TiSrN2O8 in C2/c, No. 15 by r2SCAN -> shortest Sr–neighbor distance in the first coordination shell 2.543 Å, distance from strontium to the furthest atom in its first coordination sphere 2.709 Å